Calculated properties

According to DFT (PBEsol), Cu₂CdGeSTe₃ in Cm has a ΔEf of -0.19 eV/atom.